SnGeSe2, sheet
functional: GGA-PBEsol
electron affinity: 4.0 eV

rock-salt indium(III) nitride [Fm-3m]
functional: rev-vdW-DF2
remark: doubtful: it includes the strain energy of another functional's geometry
energy of formation: 0.2 eV per atom
measured: InN (P63mc): formation enthalpy -4.2 kcal/mol (298 K)

GaAlB2N4 [Cm], (010) surface, 5.7 Å film
functional: HSE06@PBE
calculated band gap: 3.7 eV

NiCdSn2, (10-10) film, about 7 Å thick, orientation given in the ordered crystal's axes, with gallium in place of the outermost tin
functional: GGA-PBE
density of states within about 0.2 eV of the Fermi level: 0.428 states/eV per atom

CsEuSi4 [Pmmm]
functional: GGA-PBEsol
lattice constant a: 3.886 Å
lattice constant b: 4.285 Å
lattice constant c: 9.511 Å

ordered Si0.5Ge2.5N4 [I-4]
functional: WC
mean electron mass: 0.26 electron masses

Li6MgCl8 Suzuki phase, neutral Cl monovacancy (V_Cl) (5-fold site), 30-atom cell, μ_i = μ_i(pure element)
functional: GGA-PBE
remark: doubtful: it includes the strain energy of another functional's geometry
defect formation energy: 4.4 eV

IrRhAl4 [I4/mmm], Zn substituting for Rh, 1 in 4
functional: GGA-PBE
density of states within about 0.4 eV of the Fermi level: 0.320 states/eV per atom

CdO [Fm-3m], (001) surface, 11.8 Å film
functional: GGA-PBE
density of states within about 0.2 eV of the Fermi level: 0.051 states/eV per atom

Na6SbBi(11-20) slab [P-6m2], 5.4 Å thin film
functional: PBE+D3
calculated band gap: 0.6 eV

Mg3Zn2O5 [R-3m], Sb substituting for Mg (site 2 of 2), 1 in 12
functional: GGA-PBE
calculated gap between filled and empty levels: 0.000 eV

B2 NiAl [Pm-3m], (110) surface, 16.2 Å film
functional: PET-OMat-S (machine-learned potential)
surface energy: 1.6 J/m²